* Mo2Te3S, sheet, +4.8% biaxial strain in its plane: r2SCAN mean distance to the nearest neighbour 2.602 Å, height between the outermost atoms 3.622 Å, shortest distance from S to its first shell of neighbours 2.435 Å, longest distance from S to its first shell of neighbours 2.480 Å
* aluminum nitride in P6_3/mmc, hexagonal, under uniaxial strain of +1.5% in the [11-20] direction, other dimensions fixed: PBEsol mean distance to the nearest neighbour 2.037 Å, shortest distance from N to its first shell of neighbours 2.037 Å, longest distance from N to its first shell of neighbours 2.057 Å
* MAX-phase niobium gallium carbide, using the Nb2AlC cell parameters: PBE mean distance to the nearest neighbour 2.356 Å, mean distance from the Ga site to its 12 nearest neighbours 2.995 Å
* TaSnS3Se, 2D sheet, biaxial in-plane strain ε = +2%: r2SCAN mean distance to the nearest neighbour 2.497 Å, height between the outermost atoms 2.911 Å, shortest distance from Ta to its first shell of neighbours 2.358 Å, longest distance from Ta to its first shell of neighbours 2.684 Å
* SrCaHg4Bi4 in P2/m, monoclinic, using the SrCaCd4Bi4 cell parameters: PBEsol mean distance to the nearest neighbour 2.939 Å, mean distance from the Hg site to its first shell of neighbours 3.181 Å
* CoNi3Si8 in Cmmm, orthorhombic, (001) biaxial strain, ε_∥ = +3%, ε_⊥ = 0: PBE mean distance to the nearest neighbour 2.370 Å, shortest distance from Co to its first shell of neighbours 2.352 Å, longest distance from Co to its first shell of neighbours 2.367 Å
* Hf2S3O in P2_1, monoclinic, (100) biaxial strain, ε_∥ = -2.4%, ε_⊥ = 0: PBE mean distance to the nearest neighbour 2.280 Å, shortest distance from O to its first shell of neighbours 2.084 Å, longest distance from O to its first shell of neighbours 2.102 Å
* hexagonal potassium antimonide, (0001) biaxial strain, ε_∥ = +2%, ε_⊥ = 0: PBEsol mean distance to the nearest neighbour 3.537 Å, shortest distance from Sb to its first shell of neighbours 3.534 Å, longest distance from Sb to its first shell of neighbours 3.980 Å
* In3AlGaP5 in Cm, on the lattice of In3AlGaAs5: PBEsol mean distance to the nearest neighbour 2.506 Å, mean distance from the P site to its 4 nearest neighbours 2.563 Å
* InGaP2 in P-4m2, on the lattice of InAlP2: r2SCAN mean distance to the nearest neighbour 2.443 Å, mean distance from the Ga site to its 4 nearest neighbours 2.395 Å
* CuPt-ordered InGaSb2 in R3m, rhombohedral, under uniaxial strain of +2% in the [11-20] direction, other dimensions fixed: PBEsol mean distance to the nearest neighbour 2.704 Å, shortest distance from In to its first shell of neighbours 2.790 Å, longest distance from In to its first shell of neighbours 2.830 Å
* GeBi2Te4, sheet, +1% biaxial strain in its plane: PBE mean distance to the nearest neighbour 3.047 Å, height between the outermost atoms 11.22 Å, shortest distance from Te to its first shell of neighbours 2.870 Å, longest distance from Te to its first shell of neighbours 3.345 Å